According to DFT-LDA, tetragonal lanthanum carbide(001) surface (13.1 Å film) has an E_surf of 1.0 J m-2. According to PET-OMat-S (machine-learned potential), the (11-20) surface of NiAl7 (space group P-6m2) (7.1 Å film) has an E_surf of 0.9 J m-2.